Calculations on tetragonal (P42/nmc) HfO2 with Y on 12.5% of the cation sites and compensating vacancies on 3.12% of the O sites, with the dopants filling adjacent cation planes in turn, normal to the polar phase's a axis (stress-free, Hf28Y4O62 cell) with HSE06 on r²SCAN+rVV10 geometries (remark: not checked against measurements; the tetragonal cell is distorted, and is tetragonal only on average) yield a computed energy band gap (counting any defect levels) of 5.98 eV.
With DFT-PBEsol, we obtain for Hf$_{0.5}$Zr$_{0.5}$O$_{2}$:Y,F (P21/c monoclinic) with 6.25% cation-site Y and 3.12% anion-site F (σ = 0, single SQS configuration, Hf$_{15}$Zr$_{15}$Y$_{2}$O$_{62}$F$_{2}$) (remark: not checked against measurements) a computed energy band gap (counting any defect levels) of 3.82 eV.